First-principles data

Crystal; Space group; System; Theory; Remark; Sn 3d binding energy minus that of tin substituting for hafnium in charge state 0 [eV]; Initial-state component of the Sn 3d XPS chemical shift, referenced to tin substituting for hafnium in the 0 charge state [eV]; Final-state contribution to the Sn 3d core-level shift relative to Sn on the Hf site in charge state 0 [eV]
monoclinic hafnium dioxide; P21/c; Sn–Sn defect pair (Sn_Hf–Sn_Hf), charge 0, atom: Sn with 7 O at 2.04 to 2.41 Å, part of the defect; r2SCAN ΔSCF; such values missed their lab check, which had only other elements; -0.07; -0.08; 0.01